B3LYP-D4/C-PCM with no outer waters predicts that the water-solvated [Ti(C2H3O2)(OH)3(H2O)] complex (distorted octahedral, singlet, ligand bound by 2 carboxyl O; ligand, in any protonation state: acetate) has a shortest bond length from Ti to the ligand's carboxyl O of 2.111 Å, a longest bond length from Ti to the ligand's carboxyl O of 2.189 Å, a bond length from Ti to hydroxide of 1.828 Å and a bond length from Ti to water of 2.266 Å.

B3LYP-D4/C-PCM with no outer waters predicts that the water-solvated [Ti(C4H5NO4)(OH)2(H2O)] complex (distorted octahedral, singlet, ligand bound by 1 amine N and 2 carboxyl O; ligand, in any protonation state: iminodiacetate) has a shortest bond length from Ti to the ligand's carboxyl O of 1.962 Å, a longest bond length from Ti to the ligand's carboxyl O of 2.000 Å, a bond length from Ti to the ligand's amine N of 2.296 Å, a bond length from Ti to hydroxide of 1.815 Å and a bond length from Ti to water of 2.133 Å.